Calculated properties

tungstenite (WS2) [P6_3/mmc, No. 194], interstitial hydrogen atom, 2H polytype, at the measured lattice, charge 0, Cs symmetry, local vibrational mode: the 3rd highest of 4, a bend or wag of H across its bond to S; r2SCAN meta-GGA; ω_harm 570 1/cm
bixbyite In2O3 [Ia-3], N on O's site next to a vacancy of In, charge +2, C1 symmetry, further mode above the host's phonon bands: the 2nd highest of 4, largest on an O with 3 In as neighbours; r2SCAN meta-GGA (remark: the defect has a further local mode, which wasn't calculated); ω_harm 673 1/cm
gaseous GeHI⁺, doublet, cation of: iodogermylene; ωB97X-D3(BJ); harmonic frequency 1 of 3 (lowest to highest) 308 1/cm; harmonic frequency 2 of 3 (lowest to highest) 532 1/cm; harmonic frequency 3 of 3 (lowest to highest) 2001 1/cm
dimerized Si(100)-(2×1) slab with one Si–NH2 and one Si–H bond per dimer (all Si–NH2 on the same side of the row), band of the symmetric Si-C stretch of CH3 bonded to Si (mixed with the bend of NH bonded to two Si; one mode per cell) at the reacting site after the step N-H* + SiMe3(NMe2) → N-SiMe3* + HNMe2, 1.2 nm² surface cell; r²SCAN+rVV10 (remark: the product may have lower forms); harmonic vibrational wavenumber ν̃ 591 1/cm; harmonic vibrational frequency upon H-to-D isotopic substitution 525 1/cm
monoclinic HfO2, interstitial nitrogen atom, charge +2, C1 symmetry, local vibrational mode: the 2nd highest of 2, an asymmetric O-N-O stretch; RPBE at r²SCAN's lattice (remark: its lab check passed, but had no case like this); ω_harm 889 1/cm
amorphous SiO2 with 4.1 OH/nm², band of the Hf-N stretch of N bonded to two C and Hf (mixed with the skeletal bend at N bonded to two C and Hf; rock of CH3 bonded to N; the 3rd highest in wavenumber of 3 such; one mode per cell) at the reacting site after the step O-H* + Hf(NEtMe)4 → O-Hf(NEtMe)3* + HNEtMe, 1.5 nm² surface cell; r²SCAN+rVV10 (remark: such values missed their lab check in r2SCAN+rVV10; one small patch, and a learned potential made the glass; the product may have lower forms); harmonic vibrational wavenumber ν̃ 497 1/cm; harmonic vibrational frequency upon H-to-D isotopic substitution 448 1/cm
β-Si3N4(0001) with 6.0 NH2/nm² and 6.0 NH/nm², band of the umbrella of CH3 bonded to N (3 modes per cell) at the reacting site after the step N-H* + Hf(NEtMe)4 → N-Hf(NEtMe)3* + HNEtMe, 1.5 nm² surface cell; r²SCAN+rVV10 (remark: such values missed their lab check in r2SCAN+rVV10; the product may have lower forms); harmonic freq. (intensity-weighted avg.) 1432 1/cm
alpha-Al2O3 [R-3c], F on O's site next to interstitial H, charge -2, C1 symmetry, local vibrational mode: the 2nd highest of 3, a bend or wag of H across its bonds to Al and Al; HSE06 at r²SCAN's lattice; harmonic vibrational frequency (80-site supercell, single k-point) 1360 1/cm
gaseous CoOBr⁻, quartet, anion of: bromooxocobalt; ωB97X-D3(BJ); harmonic frequency 1 of 4 (lowest to highest) 117 1/cm; harmonic frequency 2 of 4 (lowest to highest) 118 1/cm; harmonic frequency 3 of 4 (lowest to highest) 246 1/cm; harmonic frequency 4 of 4 (lowest to highest) 886 1/cm
InGaZnO4 [P2/m, No. 10], interstitial nitrogen atom, Ga and Zn ordered in rows, charge +2, C1 symmetry, local vibrational mode: the 2nd highest of 3 found about its light atoms, an asymmetric O-N-O stretch; PBEsol at r²SCAN's lattice (remark: its lab check passed, but had no case like this; further local modes may be missing); ω_harm 989 1/cm
HfSiO4 [I41/amd], F on O's site next to interstitial H, charge 0, C1 symmetry, local vibrational mode: the 3rd highest of 4, mostly of atoms other than the defect's H and F, in a phonon gap; RPBE at r²SCAN's lattice (remark: its lab check passed, but had no case like this); harmonic vibrational frequency (96-site supercell, single k-point) 828 1/cm
(10-10) face of AlN whose topmost Al atoms each carry one OH and whose topmost N atoms each carry one H, band of the antisymmetric Al-N stretch of NH bonded to three Al (mixed with the skeletal bend at NH bonded to three Al; skeletal bend at Al bonded to three N and O; 9 modes per cell), 0.9 nm² surface cell; DFT (PBEsol); harmonic freq. (intensity-weighted avg.) 637 1/cm
4H-SiC [P63mc], interstitial H next to interstitial H, 4H polytype, charge 0, C3v symmetry, local vibrational mode: the highest of 3, mainly a stretch of H-H; r2SCAN meta-GGA; ω_harm 4079 1/cm; harmonic LVM frequency ω after D substitution of both H atoms in the defect 2886 1/cm
gaseous SnOF⁺, singlet, cation of: fluorooxotin; ωB97X-D3(BJ) (remark: a ground state's spin is unsure); harmonic frequency 1 of 4 (lowest to highest) 143 1/cm; harmonic frequency 2 of 4 (lowest to highest) 147 1/cm; harmonic frequency 3 of 4 (lowest to highest) 720 1/cm; harmonic frequency 4 of 4 (lowest to highest) 901 1/cm